Simulation summary

Ni₄SnSb (P4mm, no. 99), +3% shear, axes [001] and [110] by r²SCAN → density of states within about 0.2 eV of the Fermi energy 0.666 states/eV per atom, energy difference ΔE with respect to the unstrained lattice 1.757 meV/atom, shear stress σs 1.274 GPa
Nb₆FeSb₂ (P6̄2m, no. 189), fixed Nb₆FeBi₂ cell by r²SCAN → density of states within about 0.2 eV of the Fermi energy 0.679 states/eV per atom
CoCu4Ag4 (I4/mmm) by SOGGA11 (remark: not the ground state) → density of states within about 0.2 eV of the Fermi energy 0.745 states/eV per atom, spin polarization ratio near the Fermi energy -60.36 %, largest atomic spin magnetic moment 1.525 Bohr magnetons
RuIrCu3Al5 (Cm) by BEEF-vdW → density of states within about 0.2 eV of the Fermi energy 0.323 states/eV per atom
TaNb₂WC₄ (R3m, no. 160) by r²SCAN → density of states within about 0.2 eV of the Fermi energy 0.338 states/eV per atom, G_VRH 213.4 GPa, E_VRH 527.8 GPa, single-crystal elastic constant C11 604.0 GPa, single-crystal elastic constant C12 178.9 GPa, single-crystal elastic constant C13 216.6 GPa
Ti₂Cr (I4/mmm, no. 139), +3% isotropic strain within the (001) plane by SCAN → density of states within about 0.2 eV of the Fermi energy 1.629 states/eV per atom, ⟨vF⟩ 2.426 10⁵ m/s, energy difference ΔE with respect to the unstrained lattice 18.46 meV/atom, ⟨σ∥⟩ (tension positive) 6.180 GPa
Y₃AlN (Pm3̄m, no. 221) by r²SCAN → density of states within about 0.2 eV of the Fermi energy 0.399 states/eV per atom, G_VRH 72.16 GPa, E_VRH 172.2 GPa, single-crystal elastic constant C11 194.2 GPa, single-crystal elastic constant C12 43.37 GPa, single-crystal elastic constant C44 70.06 GPa
Y₂AuPt₃ (P4mm, no. 99), fixed Y₂AuAg₃ cell by PBEsol (remark: doubtful) → density of states within about 0.2 eV of the Fermi energy 0.456 states/eV per atom
CuInOTe (P4/nmm, no. 129) by r²SCAN → density of states within about 0.2 eV of the Fermi energy 0.332 states/eV per atom
IrRh2Fe3Cu2 (Fmmm) by PBEsol → density of states within about 0.2 eV of the Fermi energy 0.903 states/eV per atom, spin polarization ratio near the Fermi energy -17.20 %, largest atomic spin magnetic moment 2.840 Bohr magnetons
LaCu₅ (F4̄3m, no. 216), fixed LaAg₅ cell by AM05 → density of states within about 0.2 eV of the Fermi energy 0.705 states/eV per atom
Au₃Cu₄Si (P4/mmm, no. 123), pressure: 3 GPa by rSCAN → density of states within about 0.2 eV of the Fermi energy 0.279 states/eV per atom